First-principles data

compound; method; remark; result
amorphous Te-Ge (39 at.% Ge, balance Te); r2SCAN+rVV10; a learned potential made the glass; "density 5.524 g/cm^3; elastic modulus 26.382 GPa; mean nearest-neighbour bond distance 2.708 Å; formation energy per atom 0.058 eV atom⁻¹"
amorphous silicon lithium boron lanthanum oxide (Li/(Si+Li+B+La) = 0.23, B/(Si+Li+B+La) = 0.16, La/(Si+Li+B+La) = 0.09); r2SCAN+rVV10; a learned potential made the glass; density 2.83 g/cm^3